Calculated properties

Formula; Symmetry; Case; Method; Remark; Work function [eV]
ordered Ta0.5Nb0.5C; P-6m2; (11-20) surface, 4.5 Å film; DFT (PBEsol); -; 3.98
ordered Sc0.5In0.5N; -; (110) slab, about 9 Å thick ({100} on the underlying cubic axes), with Ga for the outermost Sc; DFT (PBEsol); doubtful; 4.60
AuCu; P-6m2; (11-20) surface, 4.3 Å film; DFT (PBE); -; 5.00
PtS2; -; aluminum at the platinum position in a sheet, 8.33% Al; DFT (PBEsol); -; 6.30
FeB-type TiSi; -; (100) surface, 6.5 Å film; DFT-LDA; -; 3.27
Ir2NiSi6; I4/mmm; (100) surface, 3.9 Å film; DFT (PBEsol); -; 4.79
MnFe2Ni3; P2/m; (001) surface, 6.1 Å film; DFT-LDA; -; 4.92
C; -; nanosheet; HSE06 hybrid DFT; doubtful; 4.28